Calculated properties

| crystal | symmetry | system | functional | remark | result |
|---|---|---|---|---|---|
| monoclinic HfO2 | P21/c | interstitial H next to interstitial O, net spin 1 μB at charge -2 and 0 μB at charge -3, in a metastable form at charge -2 | DD-r2SCAN | one charge is never the lowest (negative U); the pair isn't bound at some charges; such values missed their lab check | spectral width of the emission at T = 0 K (e⁻ capture, initial q = -2) 0.74 eV |
| alpha-aluminum(III) oxide | - | H-C pair (H(i)–C(O)), spin magnetic moments of 1 and 0 μB in charge states +2 and +1, respectively, metastable in charge state +2 | DD-r2SCAN | one charge is never the lowest (negative U); such values missed their lab check | spectral width of the emission at T = 0 K (e⁻ capture, initial q = +2) 0.92 eV; emission FWHM at 0 K for hole capture in charge state +1 0.78 eV |